compound, symmetry, case, method, computed lowest direct band-gap energy E_dir [eV]
MgHgBeS3, Imm2, -3% biaxial strain in the (001) plane, DFT-r2SCAN, 1.940
half-Heusler NbFeSb, -, -, GW (G0W0@HSE06), 0.883